Simulation summary

| Compound | Symmetry | Case | Functional | Remark | Result | observed |
|---|---|---|---|---|---|---|
| TaTi3SiC2 | Cmcm, no. 63 | - | WC | - | density of states within about 0.4 eV of the Fermi level 0.417 states/eV per atom | - |
| SrRhPdO6 | P312, no. 149 | - | DFT (PBEsol) | - | density of states within about 0.2 eV of the Fermi level 0.411 states/eV per atom; spin polarisation near the Fermi level 4.21 %; largest spin moment on one atom 1.082 μB | - |
| CaHfNb2O8 | I-4m2, no. 119 | - | rSCAN | - | calculated band gap 3.86 eV | - |
| K2AlH5 | P4/mmm, no. 123 | - | DFT (PBEsol) | - | volume 15.0 Å³/atom | - |
| Sn4P5 | C2/m, no. 12 | - | MS-B86bl | doubtful: it includes the strain energy of another functional's geometry | formation energy 0.21 eV/atom | - |
| Pb5GeO8 | P-1, no. 2 | +1% biaxial strain in the (001) plane | r2SCAN+rVV10 | - | volume 16.1 Å³/atom | - |
| 6H-ZnS | P6_3mc, no. 186 | -1.5% uniaxial strain along [11-20] | r2SCAN meta-GGA | - | mean electron effective mass 0.20 m_e | unstrained ZnS (phase not stated): electron mass = 0.28 m_e (300 K) |
| Pt2PbGa2 | P6_3/mmc, no. 194 | - | DFT-LDA | doubtful: it includes the strain energy of another functional's geometry | formation energy -0.45 eV/atom | - |
| CsAs4N3O6 | P6/mmm, no. 191 | - | vdW-DF-C09 | doubtful: it includes the strain energy of another functional's geometry | formation energy -0.96 eV/atom | - |
| Sn3P4 | P-43m | on the lattice of Ge3P4 | r2SCAN meta-GGA | - | bulk modulus 91 GPa | - |
| SrAg2Ga3 | P6/mmm, no. 191 | - | DFT (PBEsol) | without LO-TO splitting | highest zone-center phonon frequency 203 cm-1 | - |
| In2O | R-3m, no. 166 | - | r2SCAN meta-GGA | - | density of states within about 0.2 eV of the Fermi level 0.187 states/eV per atom | - |
| PbAg2GeO4 | I222 | at 4 GPa | HSE06 hybrid DFT | - | calculated band gap 1.98 eV | - |
| Pt3AgZn2 | P4/mmm | - | GAM | - | calculated band gap 0.00 eV | - |
| Rb2Na3Br5 | C2/m, no. 12 | +1% uniaxial strain along [001] | r2SCAN meta-GGA | doubtful: differences from other cells or methods may come from unequal k-meshes, smearings or other settings | hole mass (harmonic mean over directions) 1.386 m_e; energy relative to the unstrained cell 0.261 meV/atom; uniaxial stress, positive in tension 0.181 GPa | - |
| Cu2HgSiSe4 | Pmn2_1, no. 31 | - | r2SCANh | - | onset of strong absorption (10 per μm) 2.114 eV; reflectance at 589 nm 28.94 %; refractive index at 589 nm 3.257; extinction coefficient at 589 nm 0.461; refractive index at 193 nm 2.284; extinction coefficient at 193 nm 1.458 | - |
| Ti3V2Hf3 | Immm, no. 71 | at 8 GPa | r2SCAN meta-GGA | - | volume 16.9 Å³/atom | - |
| Au5Al2 | I4/mmm | at 2.5 GPa | MN12-L | - | density of states within about 0.2 eV of the Fermi level 0.260 states/eV per atom | - |
| TiMo4Cu | F-43m, no. 216 | - | DFT (PBEsol) | - | volume 15.9 Å³/atom | - |
| C20H17ClN2O4 | P1 | at 8 GPa | HSE06+D3 | doubtful | mean electron effective mass 2.90 m_e | - |
| Zn2NF | Fd-3m | - | vdW-DF-cx | - | calculated band gap 0.00 eV | Zn2NF (phase not stated): band gap = 2.8 eV |
| C8H7SbS2 | P21 | - | r2SCAN+D3(BJ) | - | mean distance from the S site to its first shell of neighbours 1.628 Å | - |
| ReNi7 | Fm-3m, no. 225 | - | DFT-LDA | doubtful | volume 10.6 Å³/atom | - |
| InGa7Se5S3 | P3m1, no. 156 | -4.5% biaxial strain in the (0001) plane | PET-MAD-S 1.6+D3(BJ) (machine-learned potential) | - | energy relative to the unstrained cell 42.56 meV/atom; mean in-plane stress, positive in tension -6.910 GPa | - |